DFT results

r2SCAN molecular dynamics predicts that the recoil ejection of SiBr from the surface of initially bare Si(100), with buckled dimers (p(2×2)), then modified (added HBr: 0.8 per nm²) (kick along the outward normal to the group SiBr as a whole, which has 3 Si-Si bonds to the surface and whose Si lies 2.09 Å below the highest atom, 1.18 nm² cell at 0 K, one trajectory after a recoil of 17.86 eV) has an outward normal displacement Δz of SiBr at 74.77 fs of 3.51 Å, an outward normal displacement Δz of SiBr at 89.33 fs of 4.07 Å, an outward normal displacement Δz of SiBr at 102.41 fs of 4.56 Å and an outward normal displacement Δz of SiBr at 115.61 fs of 5.04 Å.